Calculated properties

Calculations on a surface As atom (bonded to H and 3 Ga; 0.3 Å below the adsorbate-free surface's top heavy atom) beside the adsorbed product of the step NH3 → NH2* + H* (NH3 dissociates at a bond to H) on clean GaAs(110) (coverage 0.74 per nm²) with r2SCAN on r2SCAN+rVV10 geometries (remark: the product may have lower forms) yield a ground-state partial charge on As from Bader analysis of -0.28 e and a Bader charge of As with the core hole (hole charge included) of -0.36 e.